Calculated properties

When CuIn2Se3I (Cm) is calculated with r2SCAN, the shear modulus is 16 GPa and the Young's modulus is 42 GPa.